Simulation summary

## Hf2Au2In (space group P42/mnm)
r2SCAN results
formation energy: -0.52 eV/atom

## Ag2In(010) surface (space group Pnma), 8.4 Å slab
HISS results
work function: 4.19 eV